Simulation summary

## In4SrBa2O9 in R32
AM05 results
remark: doubtful: it includes the strain energy of another functional's geometry
mixing energy relative to Ba3In4O9 and Sr3In4O9 in the R32 structure: 13.77 meV per atom